Calculated properties

We ran SOGGA11 on ZrNb2WC4 (C2/m) and found that its formation energy per atom is -0.76 eV per atom.
When Ti3Ga4 (Immm) is calculated with GGA-PBEsol, the formation energy per atom is -0.44 eV per atom.